PBEsol run on Mg₂H₃F (space group #74) finished: mean distance from H to its 3 nearest neighbours = 1.949 Å